[DD-r2SCANH with spin-orbit coupling] tetragonal AuCl (I4_1/amd): computed band gap = 2.70 eV
[r2SCAN] Hf3Pt4Sb4 (P-43m): cell volume per atom = 23.0 Å3/atom